Simulation summary

Cr1 N5 V4 in I4/m, on the lattice of Ti4CrN5
functional: r²SCAN
D(E) averaged from about 0.2 eV below to about 0.2 eV above E_F: 0.639 states/eV per atom
spin polarisation of the electronic states near the Fermi level: 49.22 %
largest on-site spin moment: 2.833 μB

Cr1 Mo3 N4 in P-3m1, +1.6% uniaxial strain along [1-100], other dimensions held
functional: PBEsol
D(E) averaged from about 0.2 eV below to about 0.2 eV above E_F: 0.577 states/eV per atom
energy relative to the unstrained structure: 4.548 meV per atom
uniaxial stress (+ tensile, − compressive): 9.489 GPa

Pd1 Si4 Ti3 in Pm, +2% biaxial strain in the (001) plane
functional: r²SCAN
atomic volume: 15.0 A^3/atom

WGeSi in I4mm, +0.75% biaxial strain in the (100) plane
functional: PET-MAD-S 1.6 (machine-learned potential)
atomic volume: 14.3 A^3/atom

As1 Li2 O12 Sb1 Sr6 in R-3, +1.6% biaxial strain in the (11-20) plane
functional: r²SCAN
m_e*: 0.44 mₑ

Ag1 Cu2 Ni3 Sn2 in Cmmm
functional: revPBE
computed VBM–CBM gap: 0.00 eV

N7 Nb6 Ta1 in R-3, at 3 GPa
functional: r²SCAN
volume change: -0.945 %

ordered In0.5GaAl0.5O3 in R3
functional: PBE
remark: doubtful: it includes the strain energy of another functional's geometry
E_f: -1.95 eV atom⁻¹

Au2 Cu1 Sn3 in P6_3/mmc, -2.25% biaxial strain in the (0001) plane
functional: r²SCAN
out-of-plane strain normal to (0001): 1.813 %

C1 Ge2 Si1 in P3m1, at 4 GPa
functional: LAK
D(E) averaged from about 0.2 eV below to about 0.2 eV above E_F: 0.217 states/eV per atom

NiAs-type NiBi in P63/mmc, +0.8% biaxial strain in the (11-20) plane
functional: PBEsol
lattice parameter a: 4.121 Å
unit-cell edge length c: 5.210 Å
ρ_calc: 11.70 g cm⁻³
mean nearest-neighbour (NN) spacing: 2.653 Å
shortest Ni–X distance (X in the first shell): 2.605 Å
first-shell Ni bond distance (max.): 2.712 Å
experiment: unstrained NiBi (NiAs type, P63/mmc): a = 4.08 Å

Hf3 Ni2 Si3 in Cmcm, -2% biaxial strain in the (001) plane
functional: PBEsol
D(E) averaged from about 0.4 eV below to about 0.4 eV above E_F: 0.503 states/eV per atom
energy relative to the unstrained structure: 14.38 meV per atom
average in-plane stress (tensile positive): -7.674 GPa

ZnB4In in Pmmm
functional: PBEsol
E_f: 0.43 eV atom⁻¹

tetragonal SiS2 in I-42d, -1.5% uniaxial strain along [100]
functional: PBEsol
computed VBM–CBM gap: 2.81 eV

InAuNiSn in P3m1
functional: MACE-MPA-0 (machine-learned potential)
G_H: 30.34 GPa
E_Hill: 81.15 GPa
C11: 113.1 GPa
C12: 67.06 GPa
C13: 57.85 GPa
C33: 162.6 GPa

Ge1 S1 Se2 Sn2 in P3m1
functional: PBEsol
ρ_calc: 5.783 g cm⁻³
mean nearest-neighbour (NN) spacing: 2.792 Å
lattice parameter a: 4.054 Å
unit-cell edge length c: 10.09 Å
average Ge-site bond length (6 nearest neighbors): 2.785 Å

Ca2 O6 Ru1 Ti1 in P4/mmm
functional: LDA
lowest zone-centre optic mode frequency (negative when imaginary): -201.4 1/cm

α-MnAs in P63/mmc
functional: rVV10
D(E) averaged from about 0.2 eV below to about 0.2 eV above E_F: 0.748 states/eV per atom
average band velocity magnitude at E_F: 3.184 10⁵ m/s
spin polarisation of the electronic states near the Fermi level: -20.37 %
largest on-site spin moment: 2.798 μB
experiment: ordered moment 2.7 μB (powder, for Mn, 293 K, form factor extrapolated to H = 0, neutron diffraction)

Ba1 Ca1 O4 Ru1 in I4mm
functional: CHGNet 0.3.0 (machine-learned potential)
atomic volume: 14.6 A^3/atom

ordered Al0.25Ga0.75N in P-43m, on the lattice of Sc3AlN4
functional: PBEsol
lowest zone-centre optic mode frequency (negative when imaginary): 171.7 1/cm
birefringence (n_e − n_o): 0.000

ScGaAl2O6 in R3, R3 order with 50% unlike pairs
functional: PBEsol
atomic volume: 9.6 A^3/atom

BaPbV2Se6 in P-6m2, at 2 GPa
functional: PBE
D(E) averaged from about 0.2 eV below to about 0.2 eV above E_F: 0.803 states/eV per atom
spin polarisation of the electronic states near the Fermi level: 74.43 %
largest on-site spin moment: 1.004 μB

ordered YSc0.5In0.5N2 in I4/mmm
functional: PET-OMAD-S+D3(BJ) (machine-learned potential)
atomic volume: 12.9 A^3/atom

Mn3Sn3SiO8 in Cmc21
functional: PBE+U
E_f: -1.87 eV atom⁻¹